First-principles data

* HfTiPd2W2 in Imm2, +2.25% uniaxial strain along [010], other dimensions held: PBEsol N(E) within ~0.2 eV of EF 1.131 states/eV per atom, energy relative to the unstrained structure 8.879 meV/atom, longitudinal stress in uniaxial tension (+) or compression (−) 7.002 GPa
* SrTa2O6 in C2/m: r²SCAN closest interatomic contact involving tantalum 1.824 angstrom
* Zr4ZnSn in I422: LDA N(E) within ~0.2 eV of EF 1.118 states/eV per atom
* Hg7STe6 in R-3m: r2SCAN+SOC (remark: doubtful: it includes the strain energy of another functional's geometry) ΔEf -0.07 eV per atom
* ordered Ga0.375Al0.625P in R3m: PBEsol theoretical minimum direct band gap 1.887 eV
* VFeBi in P63/mmc: PBEsol N(E) within ~0.2 eV of EF 1.381 states/eV per atom, shear modulus (VRH average) 34.93 GPa, Young's modulus E in the Hill approximation 96.75 GPa, elastic stiffness c11 215.9 GPa, elastic stiffness c12 157.1 GPa, elastic stiffness c13 66.61 GPa
* Sc3InGaN5 in R3m: PBEsol ΔEf -1.20 eV per atom
* WGe2 in I4/mmm, -0.5% uniaxial strain along [110]: SCAN N(E) within ~0.2 eV of EF 0.184 states/eV per atom, average Fermi velocity 4.792 10⁵ m/s
* NaAlSe2 in I4/mcm: evGW@r2SCAN theoretical energy gap 4.21 eV
* K3NaCl4 in Cmmm: MACE-MPA-0 (machine-learned potential) bulk elastic modulus 17 GPa
* Fr2PdH6 in Fm-3m, at 1 GPa: optB86b-vdW theoretical energy gap 3.17 eV
* Sr2Zn4InGaGe2 in Amm2: PBEsol V/N 20.5 Å³ per atom
* YNi2GeAs in I4mm, on the lattice of YNi2GeP: WC N(E) within ~0.2 eV of EF 0.435 states/eV per atom
* N2S3O in Cc, at 2 GPa: HSE06+D3(BJ) (remark: without LO-TO splitting) highest Γ-point phonon frequency 1123 cm⁻¹
* Al2NP in P-4m2: PBEsol+D4 V/N 14.4 Å³ per atom
* yavapaiite-type BaZrP2O8: HSE06 mean Zr-site bond distance (CN = 6) 2.071 angstrom
* ZrW2S5Se in Cm, at 4.5 GPa: GFN1-xTB (tight binding) wavenumber of the lowest-lying optical phonon at the Brillouin zone centre (negative if imaginary) 66.51 cm⁻¹
* Ta5W2 in R-3m: vdW-DF2 V/N 18.6 Å³ per atom
* CsErS2 in R-3m, +2.4% biaxial strain in the (0001) plane: PBEsol magnetic moment per atom 0.75 μ_B/atom
* Cs2KRhCl6 in Fm-3m: WC theoretical minimum direct band gap 1.573 eV
* Cs4BaSr3Bi4 in I-42m, +0.8% biaxial strain in the (001) plane: PBEsol wavenumber of the lowest-lying optical phonon at the Brillouin zone centre (negative if imaginary) 23.73 cm⁻¹
* NaIrF6 in R-3: r²SCAN (remark: doubtful: two programs disagree under PBEsol) wavenumber of the lowest-lying optical phonon at the Brillouin zone centre (negative if imaginary) -1042 cm⁻¹
* MgCd2ZnSO3 in Pm, +0.8% uniaxial strain along [010]: r²SCAN wavenumber of the lowest-lying optical phonon at the Brillouin zone centre (negative if imaginary) 64.20 cm⁻¹
* Pt2Pd3 in I4/mmm, +1.5% biaxial strain in the (110) plane, other dimensions held: PBEsol+DMFT maximum PM-phase persistent d-shell moment 0.106 μ_B, largest instantaneous d-shell magnetic moment 0.783 μ_B, effective mass enhancement 1.098